{"formula": "aqueous reaction Si(NH2)3(OSi(OH)3) + H3PO4 → Si(OH)(NH2)3 + Si(OH)3(OP(O)(OH)2)", "case": "1 mol dm⁻³ in pure water, undissociated forms, no explicit solvent", "xc": "LC-ωPBE-D3(BJ)/SMD//B3LYP-D4", "remark": "checked against only a few measurements", "ΔG_rxn at 25 °C [kJ mol⁻¹]": 15.1}
{"formula": "solution-phase reaction HOCl + SiH₃(GeH₃) → HCl + SiH₃(OGeH₃) (solvent: water)", "case": "1 mol dm⁻³ in pure water, undissociated forms, no explicit solvent", "xc": "r²SCAN-D4/SMD//B3LYP-D4", "remark": "checked against only a few measurements", "ΔG_rxn at 25 °C [kJ mol⁻¹]": -334.8}
{"formula": "solution-phase reaction S(O)₂(OH)(OOH) + SiH(OH)₂(SiH₃) → H₂SO₄ + Si(OH)₃(SiH₃) (solvent: water)", "case": "1 mol dm⁻³ in pure water, undissociated forms, no explicit solvent", "xc": "LC-ωPBE-D3(BJ)/SMD//B3LYP-D4", "remark": "checked against only a few measurements", "ΔG_rxn at 25 °C [kJ mol⁻¹]": -474.5}
{"formula": "solution-phase reaction H₂O + Al(OH)₂(PH₂)(H₂O) → PH₃ + Al(OH)₃(H₂O) (solvent: water)", "case": "1 mol dm⁻³ in pure water, undissociated forms, no explicit solvent", "xc": "LC-ωPBE-D3(BJ)/SMD//B3LYP-D4", "remark": "checked against only a few measurements", "ΔG_rxn at 25 °C [kJ mol⁻¹]": -86.0}
{"formula": "the aqueous reaction HF + Si(OH)3(SiH2F) → SiH3F + SiF(OH)3", "case": "undissociated molecules at 1 mol/L in pure water, no explicit solvent", "xc": "LC-ωPBE-D3(BJ)/SMD//B3LYP-D4", "remark": "checked against only a few measurements; the continuum hydrates HF too weakly", "ΔG_rxn at 25 °C [kJ mol⁻¹]": -156.5}
{"formula": "the aqueous reaction NH2OH + Ge(OH)(SiH3)3 → Ge(OH)(ONH2)(SiH3)2 + SiH4", "case": "undissociated molecules at 1 mol/L in pure water, no explicit solvent", "xc": "r²SCAN-D4/SMD//B3LYP-D4", "remark": "checked against only a few measurements", "ΔG_rxn at 25 °C [kJ mol⁻¹]": -17.0}
{"formula": "the aqueous reaction HCl + In(OH)2(NHInF2(H2O))(H2O) → In(OH)2(NH2)(H2O) + InF2Cl(H2O)", "case": "undissociated molecules at 1 mol/L in pure water, no explicit solvent", "xc": "DLPNO-CCSD(T)/CBS//B3LYP-D4 plus ωB97M-V/SMD solvation", "remark": "checked against only a few measurements", "ΔG_rxn at 25 °C [kJ mol⁻¹]": -70.6}
{"formula": "aqueous-phase reaction H₂O + B(NH₂)₂(NHB(NH₂)₂) → B(NH₂)₃ + B(OH)(NH₂)₂", "case": "1 mol dm⁻³ in pure water, undissociated forms, no explicit solvent", "xc": "ωB97M-V/SMD//B3LYP-D4", "remark": "checked against only a few measurements", "ΔG_rxn at 25 °C [kJ mol⁻¹]": -46.8, "electronic reaction energy [kJ mol⁻¹]": -21.9}